DFT results

DFT (PBEsol) gives As on the S site in rhombohedral Pb<sub>2</sub>SSe in R-3m (1-in-7 replacement) a calculated energy gap between occupied and unoccupied states of 0.000 eV.
hybrid DFT (HSE06) predicts that As on the S site in wurtzite cadmium sulphide in P6<sub>3</sub>mc (25% As-doped, under -0.8% (0001) epitaxial strain) (remark: doubtful: the step to a band edge, which was taken from another method's bands, may not hold here) has a calculated energy gap between occupied and unoccupied states of 0.000 eV.